Task: estimate the r²SCAN result for MgMoN2 [P63/mmc] (remark: without LO-TO splitting).
Answer: highest optical phonon frequency at Γ 794 cm⁻¹

Task: estimate the LDA result for NaAsSe2 [R-3m] (remark: without LO-TO splitting).
Answer: highest optical phonon frequency at Γ 232 cm⁻¹